Computed values

## hexagonal BaCuP (barium copper phosphide) [P-6m2]
r²SCAN results
average Ba Bader charge: 1.29 e
average Cu Bader charge: -0.01 e
average P Bader charge: -1.28 e

## ZrIr3 [P63/mmc]
r²SCAN results
average Zr Bader charge: 1.85 e
average Ir Bader charge: -0.62 e